Simulation summary

formula  system  method  remark  reaction energy (from the free gas and the empty glass, with the by-product removed to the gas, negative if favourable) [eV]
organosilica glass (SiCOH) with equimolar CH3 and Si (model composition Si22C22O33H66)  reaction Si-CH3 + HCl → Si-Cl + CH4 of one molecule with one Si-CH3 bond, lowest of all such bonds tested  rev-vdW-DF2 on r²SCAN+rVV10 geometries  the same calculation in r2SCAN+rVV10 missed its lab check on reaction energies; the glass is a bond-switching model  -1.18